Task: estimate the LDA result for Cs2KCoH6 (Fm-3m).
Answer: formation energy -0.37 eV per atom

Task: estimate the optB86b-vdW result for HfTi2B6 (P6/mmm).
Answer: formation energy -1.06 eV per atom

Q: What does PET-OMAD-S (machine-learned potential) give for BaScAuTe3 (P2_1/m)?
A: The formation energy is -1.12 eV per atom.

Q: What does PBEsol give for PbGa2Te4 (Cccm)?
A: The formation energy is -0.30 eV per atom.

Task: estimate the PET-OMat-S (machine-learned potential) result for MgBeZn2S4 (R3m).
Answer: formation energy -0.97 eV per atom

Q: What does PBEsol give for BeCdSn2SbAs3 (Cm)?
A: The formation energy is -0.07 eV per atom.

Task: estimate the PBEsol result for elpasolite Cs2NaScBr6.
Answer: formation energy -1.92 eV per atom

Q: What does LDA give for LuZr3 (Pmm2) (remark: doubtful: it includes the strain energy of another functional's geometry)?
A: The formation energy is 0.05 eV per atom.

Q: What does HSE06 give for NbAlW10 (P-1)?
A: The formation energy is 0.00 eV per atom.

Q: What does MACE-MPA-0 (machine-learned potential) give for Ge2Al3GaO8 (P1)?
A: The formation energy is -2.38 eV per atom.

Q: What does WC give for Mo5Ru3 (Cmmm) (remark: doubtful: it includes the strain energy of another functional's geometry)?
A: The formation energy is 0.17 eV per atom.

Task: estimate the PET-OMat-S (machine-learned potential) result for TiSi4C5 (Imm2).
Answer: formation energy -0.16 eV per atom

Q: What does r2SCAN give for YCuGa2Al4 (P4/mmm)?
A: The formation energy is -0.37 eV per atom.

Task: estimate the PET-OMat-S (machine-learned potential) result for NaZnP (P4/nmm).
Answer: formation energy -0.42 eV per atom

Task: estimate the TM result for Cs2HfCl4Br2 (I4/mmm).
Answer: formation energy -2.10 eV per atom

Task: estimate the LDA result for ScY2AlN4 (P2/m) (remark: doubtful: it includes the strain energy of another functional's geometry).
Answer: formation energy -2.07 eV per atom

Q: What does PBEsol give for Ba2SrCaSe4 (Cmmm)?
A: The formation energy is -1.99 eV per atom.

Q: What does BLYP give for Sc6IrRuPt4 (C2/m) (remark: doubtful: it includes the strain energy of another functional's geometry)?
A: The formation energy is -1.21 eV per atom.

Q: What does LDA give for Cu3Si (Pmmm) (remark: doubtful: it includes the strain energy of another functional's geometry)?
A: The formation energy is -0.03 eV per atom.
In experiments on Cu3Si (phase not stated), the formation enthalpy is -13.6 kJ/mol.

Q: What does r2SCAN+SOC give for BaAgSi3 (I4mm)?
A: The formation energy is -0.20 eV per atom.

Q: What does PBEsol give for BaCu2Te2 (I4/mmm)?
A: The formation energy is -0.69 eV per atom.

Task: estimate the r2SCAN result for LaPtAs (I4_1md).
Answer: formation energy -1.45 eV per atom

Task: estimate the AM05 result for Rb2AuAs (Cmcm).
Answer: formation energy -0.43 eV per atom

Task: estimate the MS0 result for In2Ga2PSbAs2 (Pm).
Answer: formation energy -0.23 eV per atom